DFT results

Calculations on Sr7LaHf2V6O24 (space group R-3m) with GGA-PBEsol yield a heat of formation of -2.98 eV per atom. Calculations on Mg3N4Ta2 (space group Cm, monoclinic) with r²SCAN yield a heat of formation of -1.17 eV per atom.